First-principles data

When hexagonal MgB2 (r²SCAN geometry) is calculated with HSE06 + Boltzmann transport with a constant mean free path (remark: the same calculation in r2SCAN missed its lab check), the apparent carrier concentration from the magnitude of the mean Hall coefficient at 295 K is 5.71 ×10²² cm⁻³ and the Hall mobility μH at 295 K per nanometer of mean free path is 1.12 cm2/V·s.

We ran r2SCAN + Boltzmann transport with a constant mean free path on Hf5Sn4 intermetallic (space group P63/mcm) (r²SCAN geometry) (remark: this method missed its lab check; the bands' parts of the mean Hall coefficient nearly cancel, so unequal scattering could change even its sign; so anisotropic that a polycrystal's value can lie far from the mean) and found that its apparent carrier concentration from the magnitude of the mean Hall coefficient at 295 K is 1.86 ×10²² cm⁻³ and its Hall mobility μH at 295 K per nanometer of mean free path is 1.47 cm2/V·s.

We ran r2SCAN with spin–orbit coupling + Boltzmann transport with a constant mean free path on ZrBi (space group Cmcm) (r2SCAN structure, axes a < b < c) (remark: the same calculation in r2SCAN missed its lab check) and found that its apparent carrier concentration from the magnitude of the mean Hall coefficient at 295 K is 0.725 ×10²² cm⁻³ and its Hall mobility μH at 295 K per nanometer of mean free path is 2.28 cm2/V·s.

When the yttrium rhodium germanide YRhGe (space group Pnma) (at the r2SCAN equilibrium geometry, lattice constants ordered b < a < c) is calculated with r2SCAN with spin–orbit coupling + Boltzmann transport with a constant mean free path (remark: the same calculation in r2SCAN missed its lab check), the apparent carrier concentration from the magnitude of the mean Hall coefficient at 295 K is 14.3 ×10²² cm⁻³ and the Hall mobility μH at 295 K per nanometer of mean free path is 0.189 cm2/V·s.

When CoZn13 intermetallic (space group C2/m) (crystal structure from r²SCAN, lattice constants ordered c < b < a) is calculated with PBEsol + Boltzmann transport with a constant mean free path (remark: the same calculation in r2SCAN missed its lab check), the apparent carrier concentration from the magnitude of the mean Hall coefficient at 295 K is 4.19 ×10²² cm⁻³ and the Hall mobility μH at 295 K per nanometer of mean free path is 0.877 cm2/V·s.

When hcp Pb (r²SCAN geometry) is calculated with PBEsol + Boltzmann transport with a constant mean free path (remark: the same calculation in r2SCAN missed its lab check), the apparent carrier concentration from the magnitude of the mean Hall coefficient at 295 K is 17.8 ×10²² cm⁻³ and the Hall mobility μH at 295 K per nanometer of mean free path is 0.409 cm2/V·s.

We ran PBEsol + Boltzmann transport with a constant mean free path on Ti3Ni4 intermetallic (space group R-3) (r²SCAN geometry) (remark: the same calculation in r2SCAN missed its lab check) and found that its apparent carrier concentration from the magnitude of the mean Hall coefficient at 295 K is 2.26 ×10²² cm⁻³ and its Hall mobility μH at 295 K per nanometer of mean free path is 1.65 cm2/V·s.

We ran r2SCAN with spin–orbit coupling + Boltzmann transport with a constant mean free path on Cu2GeS3 (space group Imm2) (r2SCAN-relaxed structure, a < c < b) (remark: the same calculation in r2SCAN missed its lab check; its Fermi surface is small, so slight doping could change this greatly; it has a gap, or nearly one, in some functional, so may be no metal; so anisotropic that a polycrystal's value can lie far from the mean) and found that its apparent carrier concentration from the magnitude of the mean Hall coefficient at 295 K is 0.00929 ×10²² cm⁻³ and its Hall mobility μH at 295 K per nanometer of mean free path is 10.2 cm2/V·s.